crystal & space group & case & theory & remark & maximum zone-center phonon frequency (no LO-TO splitting) [cm⁻¹] \\
\hline
Pt₂SnS₄Se₂ & P3m1 & -3% uniaxial strain parallel to [11̄00] & r2SCAN+D3(BJ) & without LO-TO splitting & 352 \\
Mg2Zn3CdS2Se4 & P1 & -3% biaxial strain in the (100) plane & r²SCAN & without LO-TO splitting & 373 \\
Al₂In₃P₅ & R3m & - & PBEsol & without LO-TO splitting & 439 \\
PtFe₅ & Cmmm & - & EAM (force field) & without LO-TO splitting & 328 \\